First-principles data

With r²SCAN+rVV10, we obtain for the reaction La(OiPr)* + F* + iPrOH(g) → La(OiPr)2* + HF(g) at a top La atom (originally bonded to 9 F) on LaF3(0001) (1.33 nm² cell) (remark: not checked against measurements) an energy change on ligand uptake of 0.40 eV.
With rev-vdW-DF2, we obtain for *WOCl₃ → *WCl₃ + *O over W(110) (remark: this method missed its lab check; the saddle has no imaginary mode on a rigid slab; further bonds break past the saddle) a forward activation barrier from the adsorbed reactant of 0.61 eV.
Calculations on the initial uptake of triethylaluminium after the inhibitor (dimethylamino)trimethylsilane (100 Pa; a full layer wherever it stays) on pristine Cu(111) compared to a-SiO₂ with a surface OH density of 4.1 per nm² (precursor at 10 Pa) with transition-state theory on r²SCAN+rVV10 (no better than guessing on published processes) (remark: this method missed its lab check on sticking probabilities; first steps on ideal surfaces, not a film's selectivity; one patch of a glass that a learned potential made; the slab has a lower form; this approach missed its lab check on selectivity; uptake on Cu(111) may be too high; uptake on SiO2 may be too high) yield a log10 of the uptake rate ratio of Cu(111) to SiO₂ at 150 °C of 19.2 and a log10 of the uptake rate ratio of Cu(111) to SiO₂ at 250 °C of 16.9.
With harmonic transition-state theory on r²SCAN+rVV10//rev-vdW-DF2, we obtain for the reaction Ti(NH2)CpCl3* → TiCp(NH)Cl3* + H* on N/Ti-terminated TiN(100) (remark: the same calculation in rev-vdW-DF2 missed its lab check on barriers) a lg(k_fwd/s⁻¹) at 200 °C of -2.5, a lg(k_fwd/s⁻¹) at 300 °C of 0.1, a lg(k_fwd/s⁻¹) at 400 °C of 2.0 and a log10 kb (s⁻¹ per site, unit coverages) at 300 °C of 5.5.
With r²SCAN+rVV10//rev-vdW-DF2, we obtain for TaI₄ (P-1) (remark: not checked against measurements) a Gibbs energy of formation, harmonic approximation, 200 °C, I2 pressure 1 bar, from solid Ta of -0.524 eV atom⁻¹, a Gibbs energy of formation, harmonic approximation, 300 °C, I2 pressure 1 bar, from solid Ta of -0.462 eV atom⁻¹ and a Gibbs energy of formation, harmonic approximation, 400 °C, I2 pressure 1 bar, from solid Ta of -0.401 eV atom⁻¹.
With HSE06 on r²SCAN geometries, we obtain for an In atom (bonded to 6 O at 2.09 to 2.25 Å) in a-In–Ga–Zn–O with cation ratio In:Ga:Zn = 2:3:1 (defect-free, quenched sample 2) (remark: such values missed their lab check, which had only other elements; a learned potential made the glass) a ¹¹⁵In C_Q of 213 MHz.
Calculations on a pair of neutral I and Os atoms in vacuum (lowest electronic state found, classical scattering by the repulsive part of the potential, by centre-of-mass energy) with scalar-relativistic LDA (remark: not checked against measurements) yield a σm at 100 eV of 5.68 Å², a σm at 300 eV of 3.76 Å², a σm at 1000 eV of 2.17 Å² and a σm at 3000 eV of 1.23 Å².
Calculations on the aqueous cleavage of the Sn-O bond of Sn(OH)3-OGa(OH)2(H2O) (a cluster model of an oxide of In, Ga, Zn or Sn, such as IGZO or ITO) by HCl (3 further explicit waters, etchant at 1 mol/L, its parts already together, an alternative to the lowest path found, a path on which the metal first binds the new group) with ωB97M-V/SMD//B3LYP-D4 (remark: this method missed its lab check; the metal has fewer neighbors than in many solids, so may react far more easily than its film; the metal may hold too few waters; ωB97M-V's barriers on metals are below measured ones; forms with a further bridge, which can be much lower, were left out) yield a Gibbs free energy of activation ΔG‡ at 25 °C for the greatest climb from the reactants or any previously reached minimum of 51.8 kJ/mol.